At the r2SCAN on r2SCAN+rVV10 geometries level, a C atom (in C4F6, which has no bond to the surface; bonded to F and 2 C; one of 2 alike) of reacted octafluorocyclobutane (split into C4F6 (with no bond to the surface) and 2 × F (on Si)) on clean NiSi(010) (Pnma setting, b the shortest axis) (adsorbed at an areal density of 0.89/nm²) (remark: the thin slab distorts; the surface is metastable, as it has a lower form; other products may be lower) shows a ground-state Bader charge of C of 0.64 e.
At the r2SCAN on r2SCAN+rVV10 geometries level, a C atom (bonded to 2 H and 2 C; one of 2 alike) of intact adsorbed BuNH2 on (2×2)-O/Ru(0001) (0.25 ML, hcp hollow) (adsorbed at an areal density of 0.99/nm²) (remark: the hole is probably overscreened in this small cell) shows a Bader charge of C with the core hole (hole charge included) of -1.07 e and a change in adsorbate Bader electron population from the ground state to the core-hole state (overestimates electron transfer) of 0.25.
According to DFT-r2SCAN, carbon interstitial at an intrinsic-type stacking fault with (111) fault plane in Pt [Fm-3m, cubic] has a carbon Bader net charge at the most energetically favourable site within the fault of -0.25 e, a distance between carbon and its closest atom at the energetically most favorable site in the fault of 1.916 angstrom, a Bader charge of C far from the fault of -0.25 e, a C nearest-neighbour distance far from the fault plane of 1.913 angstrom and a relaxation volume at a bulk-like site far from the fault plane of 11.1 Å³.
According to r2SCAN on r2SCAN+rVV10 geometries, a C atom (bonded to 3 H and N; one of 4 alike) of gaseous tetrakis(ethylmethylamido)titanium (Ti(NEtMe)4) (isolated molecule) has a ground-state Bader charge of C of 0.41 e, a Bader charge of C with the core hole (hole charge included) of -0.72 e and a CLS_max − CLS_min for C 1s over like atoms (initial state) of 0.22 eV.
At the r2SCAN on r2SCAN+rVV10 geometries level, a C atom (in CH3Al; bonded to 3 H and Al) of the adsorbed product of the step AlMe2* → AlMe* + Me* (earlier: AlMe3 monomer dissociates at its bond to Me) on clean Mo(110) (adsorbed at an areal density of 0.89/nm²) (remark: the product may have lower forms) shows a ground-state Bader charge of C of -0.76 e.
At the r2SCAN on r2SCAN+rVV10 geometries level, a C atom (in C4H11O2Si; bonded to 3 H and O) of the adsorbed product of the step O-Si(nPr)(OMe)2* + H2O → O-Si(nPr)(OH)(OMe)* + MeOH (earlier: Si(nPr)(OMe)3 binds at O-H and loses OMe as MeOH) on α-cristobalite SiO2(101) with 4.9 single silanols per nm² (coverage 0.61 per nm²) (remark: the product may have lower forms) shows a ground-state Bader charge of C of 0.53 e, a Bader charge of C with the core hole (hole charge included) of -0.55 e and a change in adsorbate Bader electron population from the ground state to the core-hole state (overestimates electron transfer) of 0.08.
At the r2SCAN on r2SCAN+rVV10 geometries level, a C atom (in C10H14IrO4; bonded to O and 2 C; C-O 1.28 Å, C-C 1.40 to 1.50 Å; one of 2 alike) of the adsorbed product of the step O-H* + Ir(acac)3 → O-Ir(acac)2* + Hacac on hydroxylated α-Al2O3(0001) (15.3 bridging OH/nm²) (adsorbed at an areal density of 0.73/nm²) (remark: the product may have lower forms; less sure, as electrons probably drifted into a level that the hole pulls down) shows a Bader charge of C with the core hole (hole charge included) of -0.41 e and a change in adsorbate Bader electron population from the ground state to the core-hole state (overestimates electron transfer) of 0.25.
At the r2SCAN on r2SCAN+rVV10 geometries level, a C atom (in C5H9O2; bonded to 4 C) of reacted tBuCOOH (split into C5H9O2 (on Ti) and H (on Ti)) on bare (100) face of TiN (adsorbed at an areal density of 0.86/nm²) (remark: other products may be lower) shows a ground-state Bader charge of C of 0.07 e.
According to DFT-r2SCAN, the C(O) defect in beta-Ga2O3 (charge 0, on the O site with 3 Ga at 1.84 to 1.94 Å, atom: C with 1 O at 1.62 Å and 3 Ga at 1.94 to 1.97 Å, part of the defect) has a ground-state Bader charge of C of -0.79 e.
At the r2SCAN on r2SCAN+rVV10 geometries level, a C atom (in CH5AlN; bonded to 3 H and Al) of the adsorbed product of the step N-AlMe2* + NH3 → N-AlMe(NH2)* + CH4 (earlier: AlMe3 monomer binds at N-H and loses Me as CH4) on NH2/NH-terminated β-Si3N4(0001) with 6.0 NH2 nm⁻² and 6.0 NH nm⁻² (adsorbed at an areal density of 0.67/nm²) (remark: the product may have lower forms) shows a ground-state Bader charge of C of -0.57 e, a Bader charge of C with the core hole (hole charge included) of -1.31 e and a change in adsorbate Bader electron population from the ground state to the core-hole state (overestimates electron transfer) of 0.14.
At the r2SCAN on r2SCAN+rVV10 geometries level, a C atom (in CH3Al; bonded to 3 H and Al) of reacted AlHMe2 (split into CH4Al (on Si) and CH3 (on Si)) on bare Si(100), with buckled dimers (p(2×2)) (coverage 0.85 per nm²) (remark: other products may be lower) shows a ground-state Bader charge of C of -0.68 e, a Bader charge of C with the core hole (hole charge included) of -1.40 e and a change in adsorbate Bader electron population from the ground state to the core-hole state (overestimates electron transfer) of 0.45.
According to r2SCAN on r2SCAN+rVV10 geometries, a C atom (bonded to H, N and 2 C; one of 6 alike) of gaseous tris(N,N'-diisopropylformamidinato)indium (In(iPr-fmd)3) (in the isolated-molecule limit) has a ground-state Bader charge of C of 0.46 e, a Bader charge of C with the core hole (hole charge included) of -0.69 e and a CLS_max − CLS_min for C 1s over like atoms (initial state) of 0.06 eV.